DFT results

Q: What does transition-state theory on RPBE//r2SCAN+rVV10 give for the reaction O-H* + O-SiHMe(OEt)* → (O)2SiHMe* + EtOH (later ligand exchange; following O-H* + SiHMe(OEt)2 → O-SiHMe(OEt)* + EtOH; the grafted Si is bonded to one O of the surface) on amorphous SiO2 with 4.1 OH per nm² (1.45 nm² cell) (remark: r2SCAN+rVV10 missed its lab check on barriers; one patch of a glass that a learned potential made; the reference surface relaxed to a lower form)?
A: The log10 of the rate constant of crossing the barrier in s⁻¹ (100 °C) is -6.8, the log10 of the rate constant of crossing the barrier in s⁻¹ (200 °C) is -2.9, the log10 of the rate constant of crossing the barrier in s⁻¹ (300 °C) is -0.4 and the log10 of the rate constant of crossing the barrier in s⁻¹ (400 °C) is 1.4.